formula	system	theory	remark	most negative segregation energy among the sites, from the most stable site in bulk Ir (negative = attractive) [eV]
Zn solute at the fcc Ir Σ7 (321)[-111] STGB	areal solute density 1.21 atoms/nm²	DFT (PBEsol)	the same calculation in r2SCAN missed its lab check	-0.20